According to rev-vdW-DF2, cubic Pt3Si (space group Pm-3m, no. 221) has a bulk modulus K of 240 GPa.
According to r2SCAN, trigonal WVTa2N4 (space group P3m1, no. 156) (-2.4% (0001) biaxial strain) has a lattice strain Δd/d0 of the (0001) planes of 1.080 %.
According to rev-vdW-DF2, trigonal La2GeBr2 (space group P-3m1, no. 164) has a formation energy from the elements of -1.68 eV per atom.
According to HSE06+D3, trigonal W2TiO8 (space group P-3m1, no. 164) (lattice fixed to that of ZrW2O8) has a calculated bandgap energy of 3.82 eV.
At the r2SCAN level, rhombohedral Mn3CdSe2Te2 (space group R3m, no. 160) (under 0.5 GPa) (remark: not the ground state) shows a highest spin magnetic moment among all atomic sites of 4.455 Bohr magnetons.
According to r2SCAN, tetragonal RhPbBaGe2 (space group I4mm, no. 107) has a formation energy from the elements of -0.52 eV per atom.
At the HSE06 level, rhombohedral Cu3K2RbP2 (space group R-3m, no. 166) (uniaxially strained by +0.75% along [11-20]) (remark: doubtful) shows a conduction-band effective mass of 0.41 m₀.
According to r2SCAN, monoclinic HgAg2Yb3Ge3 (space group Cm, no. 8) has a mean atomic volume of 21.1 Å³ per atom.
According to PET-OMat-S (machine-learned potential), monoclinic HgSb2SeSCl2 (space group Cm, no. 8) (+2% (100) biaxial strain) (remark: doubtful: it relaxed to a cell whose proportions differ from the given one's by over 8%) has a mean atomic volume of 32.1 Å³ per atom.
At the mTASK level, triclinic C3Se8 (space group P-1, no. 2) shows a calculated bandgap energy of 1.74 eV.
At the PET-OMAD-S (machine-learned potential) level, Au12Zn3Cu (space group Im-3m) (+2.4% biaxial strain in the (001) plane) shows an E(ε) − E(0) of 5.220 meV/atom and a ⟨σ∥⟩ (tension positive) of 2.129 GPa.
At the PBEsol level, monoclinic Cd3Sr2BaO6 (space group C2, no. 5) shows a conduction-band effective mass of 0.36 m₀.
At the HSE06 level, hexagonal RhScGe (space group P-62m, no. 189) shows a calculated bandgap energy of 0.00 eV.
At the MACE-MPA-0 (machine-learned potential) level, monoclinic TaCrV8 (space group C2/m, no. 12) shows a mean atomic volume of 13.7 Å³ per atom.
At the MACE-MPA-0 (machine-learned potential) level, hexagonal AgLiC2 (space group P-6m2, no. 187) shows a single-crystal elastic constant C44 of 9.40 GPa and a Hill-averaged Poisson ratio of 0.327.
At the HSE06 level, monoclinic Cd2MgTe3 (space group Cm, no. 8) (ordered Cm structure) shows a mass density of 5.030 g cm⁻³, an average nearest-neighbour interatomic distance of 2.815 Å, a unit cell dimension a of 7.997 Å, a length of lattice vector b of 13.85 Å, a c-axis lattice parameter of 7.990 Å and a cell angle beta (conventional cell) of 109.5 degrees.